First-principles data

formula; system; functional; remark; result
α-cristobalite SiO2(101) with 4.9 single silanols per nm²; "reaction O-AlMe(OiPr)* + H2O → O-AlMe(OH)* + iPrOH (co-reactant's ligand exchange; following O-H* + AlMe2(OiPr) → O-AlMe(OiPr)* + CH4; the grafted Al is bonded to one O and one OH of the surface), 1.63 nm² cell"; transition-state theory on HSE06-D3(BJ)//r2SCAN+rVV10 with a CCSD(T) cluster correction; "r2SCAN+rVV10 missed its lab check on barriers; the products lie above the transition state"; "log10 of the rate constant (s⁻¹) for reaction from the adsorbed state at 100 °C 7.6; log10 of the rate constant (s⁻¹) for reaction from the adsorbed state at 200 °C 8.5; log10 of the rate constant (s⁻¹) for reaction from the adsorbed state at 300 °C 9.1; log10 of the rate constant (s⁻¹) for reaction from the adsorbed state at 400 °C 9.4"
NH2/NH-terminated β-Si3N4(0001) (6.0 NH2/nm², 6.0 NH/nm²); "etch step (*N)2(*NH)Ti(NH2) + HCl(g) → (*N)2(*NH)TiCl + NH3(g) (HCl replacing NH2; Ti in place of the reacting Si atom), computational cell spanning 1.50 nm² in the surface plane"; transition-state theory on HSE06-D3(BJ)//r2SCAN+rVV10; "r2SCAN+rVV10 missed its lab check on barriers; a higher saddle may lie on the way; the saddle covers only a later part of the step"; "lg(k/s⁻¹) for surmounting the energy barrier from the path's initial geometry at 25 °C 11.3; lg(k/s⁻¹) for surmounting the energy barrier from the path's initial geometry at 250 °C 12.1"
otherwise H-terminated Si(001)-(2×1); reaction P(SiH3)3(g) → P(SiH3)2* + SiH3* (dissociative adsorption) at neighbouring atoms of two dimers in one row (bare Si and bare Si), cell cross-section 2.36 nm² parallel to the surface; transition-state theory on r2SCAN+rVV10; "this method missed its lab check on barriers; a lower path may exist"; "log10 of the rate constant in s⁻¹ from the adsorbed state at 400 °C 12.1; log10 of the rate constant in s⁻¹ from the adsorbed state at 600 °C 12.2; log10 of the rate constant in s⁻¹ from the adsorbed state at 800 °C 12.3; log10 of the rate constant in s⁻¹ from the adsorbed state at 1000 °C 12.3"
otherwise clean germanium (001)-(2×1) surface; "reaction GaCH3* → Ga* + CH3* (decomposition of an adsorbed fragment; the group's CH3 moves to a surface Ge atom that is three or more bonds from its site) bridging neighbouring atoms of two dimers in one row (Ge and Ge), cell cross-section 2.56 nm² parallel to the surface"; transition-state theory on RPBE//r2SCAN+rVV10; r2SCAN+rVV10 missed its lab check on barriers; "log10 of the rate coefficient for crossing the barrier, in s⁻¹, at 300 °C 5.7; log10 of the rate coefficient for crossing the barrier, in s⁻¹, at 400 °C 6.7; log10 of the rate coefficient for crossing the barrier, in s⁻¹, at 500 °C 7.5"